First-principles data

Formula & Space group & Functional & Result \\
\hline
L12 Pd3Sn & No. 221 & PBE & VRH shear modulus G 56.92 GPa; polycrystalline Young's modulus (Hill) 151.6 GPa; elastic constant C11 207.2 GPa; elastic constant C12 121.5 GPa; elastic constant C44 68.83 GPa; Poisson's ratio νH in the Hill approximation 0.332 \\
Al2NbRu3 & No. 123 & MACE-MPA-0 (machine-learned potential) & VRH shear modulus G 117.1 GPa; polycrystalline Young's modulus (Hill) 297.4 GPa; elastic constant C11 388.7 GPa; elastic constant C12 133.8 GPa; elastic constant C13 126.6 GPa; elastic constant C33 389.9 GPa \\